Calculations on the gas-phase abstraction Al(CH3CH(CH3)O)(CH3)2 + NH2 → Al(CH3CH(CH3)O)(CH2)(CH3) + NH3 with r2SCAN-D4//ωB97X-D3(BJ) yield a molar reaction enthalpy ΔrH at T = 298 K of -32.8 kJ/mol.